According to rSCAN, MgZn5O6 (P-3m1) has a calculated band gap of 1.75 eV.
At the HSE06@PBE level, a sheet of TeI (+1.5% biaxial strain in its plane) shows a calculated band gap of 1.53 eV.
At the GGA-PBE level, MgCd2Zn3O6 (No. 21) ((010) plane strained biaxially by +0.5%) shows a hole mass (harmonic mean over directions) of 0.372 m_e, an energy relative to the unstrained cell of 0.152 meV/atom and a mean in-plane stress, positive in tension of 0.389 GPa.
According to r²SCAN, LiAsCr4O8 (Imm2) has a mean electron mass of 0.84 electron masses.